DFT results

r2SCAN gives monoclinic Zr3TiAu4Al4 in C2/m, monoclinic a mean Ti–neighbor distance (14 nearest neighbors) of 2.981 angstrom and a mean Zr–neighbor distance (14 nearest neighbors) of 3.041 angstrom.